Computed values

Task: estimate the HSE06 result for Li3AgRe4O8F16 (Pmm2).
Answer: calculated band gap including spin-orbit coupling 2.00 eV